According to r2SCAN, the Cu₂PS₄ (3 0 1) surface (I4̄2m) has a work function of 5.94 eV.
At the r2SCAN level, the V₆Fe₇ (011̄8) surface (R3̄m) shows a surface energy of 2.57 J/m2.